r2SCAN predicts that HfNbO4 in I41/a (remark: doubtful) has a DOS near E_F (about ±0.4 eV) of 0.603 states/eV per atom.
r2SCAN gives Cs3La3Si2Cl4 in Cc a calculated E_gap of 0.9 eV.
PET-OMat-S (machine-learned potential) predicts that NbRuCo in Imma ((100) in-plane biaxial strain of +2%, no out-of-plane cell relaxation) has an energy relative to the unstrained structure of 17.63 meV/atom and an average of the two in-plane principal stresses (tension taken as positive) of 9.316 GPa.
LDA gives SiO2 in P6322 (remark: doubtful: it includes the strain energy of another functional's geometry) a heat of formation of -3.1 eV atom⁻¹. Experiment gives SiO2 (alpha quartz, P3121) a formation enthalpy of -910.94 kJ/mol.
PBE0@PBE predicts that MgCdGeSiO6 in R3 (biaxially strained by -3% in the (0001) plane) has a calculated E_g (direct) of 6.168 eV.
WC predicts that HfCr2N3 in I4/mmm has a net spin moment of 0.9 Bohr magnetons per atom.
PBEsol predicts that MnP-type NiGe has a DOS near E_F (about ±0.2 eV) of 0.289 states/eV per atom.
PBEsol predicts that TiHfO4 in Cmmm (+1.6% biaxial strain in the (001) plane, other dimensions held) has a CBM effective mass of 0.99 m_e.
r2SCAN gives CSi2O6 in C222 a heat of formation of -2.2 eV atom⁻¹.
PBE gives V5CoAs3 in P63/mcm an atomic volume of 13 Å³ per atom.
r2SCAN predicts that CSi13 in R3 has a calculated E_g (direct) of 1.562 eV.
r2SCAN predicts that rhombohedral B4C has a lattice parameter a of 5.632 Å, a unit-cell edge length c of 12.08 Å, a theoretical density of 2.489 g/cc and a ⟨d_NN⟩ of 1.615 Å. As measured, it has a = 5.6, c = 12.07 Å and a density of 2.5 g/cm³ (rhombohedral).
PBE+SOC gives rock-salt KF a CBM effective mass of 0.54 m_e.
rev-vdW-DF2 predicts that ordered Sn0.5Ge0.5O in Cm has an atomic volume of 17 Å³ per atom.
HSE06@PBE predicts that Ga7P4As3 in R3 has a calculated E_gap of 2.1 eV.
PBEsol predicts that Mg3ZnS4 in R-3m has a calculated E_g (direct) of 2.066 eV.